Within MACE-MPA-0 (machine-learned potential), NbMnRuGa (space group F-43m) (remark: without LO-TO splitting) is found to have a maximum zone-center phonon frequency (no LO-TO splitting) of 237 cm^-1.

Within CHGNet 0.3.0 (machine-learned potential), Ba2IrPdO6 (space group Fm-3m) (remark: without LO-TO splitting) is found to have a maximum zone-center phonon frequency (no LO-TO splitting) of 506 cm^-1.

Within PET-MAD-S 1.6+D3(BJ) (machine-learned potential), Be2Cd2Se3Te (space group C2) (remark: without LO-TO splitting) is found to have a maximum zone-center phonon frequency (no LO-TO splitting) of 500 cm^-1.

AuCuIn2Sn4 (space group P3m1) was studied in PET-MAD-S 1.6 (machine-learned potential) (remark: without LO-TO splitting), where its maximum zone-center phonon frequency (no LO-TO splitting) equals 163 cm^-1.

C18H8N4O2 (space group P2_1/c) was studied in MACE-MPA-0+D3(BJ) (machine-learned potential) (remark: doubtful: it relaxed to a cell whose proportions differ from the given one's by over 8%; without LO-TO splitting), where its maximum zone-center phonon frequency (no LO-TO splitting) equals 3179 cm^-1.

Within DFT-PBEsol, HfTiFe3P2 (space group R3m) (remark: without LO-TO splitting) is found to have a maximum zone-center phonon frequency (no LO-TO splitting) of 360 cm^-1.

Ge5Si10C (space group P3m1) was studied in MACE-MPA-0 (machine-learned potential) (remark: without LO-TO splitting), where its maximum zone-center phonon frequency (no LO-TO splitting) equals 517 cm^-1.

Zr2RhNiCu2In2 (space group P-4m2) was studied in PET-OMat-S (machine-learned potential) (remark: without LO-TO splitting), where its maximum zone-center phonon frequency (no LO-TO splitting) equals 201 cm^-1.

Ni3AgCu2 (space group P3m1) was studied in MACE-MPA-0 (machine-learned potential) (remark: without LO-TO splitting), where its maximum zone-center phonon frequency (no LO-TO splitting) equals 260 cm^-1.

Within MACE-MPA-0 (machine-learned potential), Ag4Hg2Si2SeSTe6 (space group P1) (remark: without LO-TO splitting) is found to have a maximum zone-center phonon frequency (no LO-TO splitting) of 418 cm^-1.

Rb2CaMgBi2 (space group P-4m2) was studied in optB88-vdW (remark: without LO-TO splitting), where its maximum zone-center phonon frequency (no LO-TO splitting) equals 213 cm^-1.

RuNi6Ag3 (space group P3m1) was studied in MACE-MPA-0 (machine-learned potential) (remark: without LO-TO splitting), where its maximum zone-center phonon frequency (no LO-TO splitting) equals 255 cm^-1.